Compound	Space group	Case	Theory	Strain energy [meV atom⁻¹]	Applied uniaxial stress (σ > 0 for tension) [GPa]
FeSn₂	Fmmm	-2% uniaxial deformation along [001]	SevenNet-0 (machine-learned potential)	1.836	-1.584